DFT results

orthorhombic Sc4Sb3S (space group Cmmm) by r2SCAN+SOC -> mean density of states in a window of roughly ±0.2 eV centred on EF 0.316 states/eV per atom
orthorhombic Ga3NAs2 (space group Imm2) by GGA-PBEsol -> mean density of states in a window of roughly ±0.2 eV centred on EF 0.038 states/eV per atom
tetragonal InAgPtPd (space group I4/mmm) by AM05 -> mean density of states in a window of roughly ±0.2 eV centred on EF 0.324 states/eV per atom
tetragonal ZnBaGe3 (space group I4mm) by GGA-PBEsol -> mean density of states in a window of roughly ±0.2 eV centred on EF 0.302 states/eV per atom, intraband plasma frequency ωp (isotropic average) 5.999 eV, ħω_p,ab 7.172 eV, orientationally averaged ρλ figure of merit 14.34 10⁻¹⁶ Ω m², resistivity–mean free path product in the basal plane 10.32 10⁻¹⁶ Ω m²